Simulation summary

PtMoSe4 (C2/m) by rev-vdW-DF2 => K0 48 GPa
Li2Ta2SeTe3 (P3m1) by DFT-PBEsol => K0 60 GPa
ordered Zn₀.₂₅Cd₀.₇₅Te (#221) by DFT-PBEsol => K0 58 GPa
Ta₃SnO₈ (#3) by PET-OMat-S (machine-learned potential) => K0 131 GPa
CaSc₂CSn (#123) by PET-OMAD-S (machine-learned potential) => K0 84 GPa
FrCrS₂ (#166) by DFT-PBEsol => K0 59 GPa
HfPtNi₂Al₄ (#160) by SevenNet-0 (machine-learned potential) => K0 126 GPa
FeCo₃Ni₃ (#176) by EAM (force field) => K0 165 GPa
KAlSeTe (#4) by PET-OMat-S (machine-learned potential) => K0 22 GPa
cobalt phosphosulfide (CoPS) (#198) by DFT-r2SCAN => K0 159 GPa
BaHSeBr (#186) by N12 => K0 15 GPa
Ti₅NbIr₆ (#71) by SevenNet-l3i5 (machine-learned potential) => K0 233 GPa
Sc₂PSe (#59) by DFT-r2SCAN => K0 93 GPa
FeNiSn (#216) by DFT-PBEsol => K0 129 GPa
Pt₄Co₄Ge (#139) by DFT-r2SCAN => K0 204 GPa
ZrIrSi (#62) by DFT-PBEsol => K0 218 GPa
Au₈Zn₂Tl (#12) by DFT-PBEsol => K0 133 GPa
Ti3NbFe2 (P4/mmm) by DFT-r2SCAN => K0 176 GPa
CoNi₃Au₃In₃ (#156) by SevenNet-l3i5 (machine-learned potential) => K0 106 GPa
YPt₂Ge₂ (#129) by DFT-PBEsol => K0 144 GPa
InAlCl6 (C2) by rev-vdW-DF2 => K0 19 GPa
FeCo₄Ni₈ (#12) by DFT-PBEsol => K0 232 GPa
CdGa₂SiO₆ (#146) by MACE-MPA-0 (machine-learned potential) => K0 185 GPa
Ga₆TeSSe (#8) by PET-OMat-S (machine-learned potential) => K0 26 GPa
SnPdTe3Se (P3m1) by DFT-PBEsol => K0 62 GPa
Sr₂BiNbO₆ (#12), on the lattice of Ba2BiNbO6 by MACE-MPA-0 (machine-learned potential) => K0 97 GPa
Na₂LiNiH₆ (#225) by PET-OMat-S (machine-learned potential) => K0 41 GPa
Ta3Pd (Cmmm) by PET-OMat-S (machine-learned potential) => K0 193 GPa
La2AgPb (Fm-3m) by DFT-r2SCAN => K0 53 GPa
In2Al3P4Sb (Cm) by PET-MAD-S 1.6 (machine-learned potential) => K0 67 GPa
CsCl-type VRu, started as P4/mmm by DFT (LDA) => K0 287 GPa
ZrSc5Ru8In2 (P2/m) by DFT-r2SCAN => K0 165 GPa